Simulation summary

When C on Si's site near the interface of SiO2 on 4H-SiC(11-20) (2.0 Å into the amorphous SiO2 from interface 2, at a site bonded to 1 C + 3 O) is calculated with TASK (remark: one site in one model; one charge is only metastable; includes a wider rearrangement of the stack; its depth differs with its charge; the same calculation in HSE06 missed its lab check), the E(+2/+1) − E$_{V}$ in terms of the 4H-SiC valence band edge is -1.49 eV.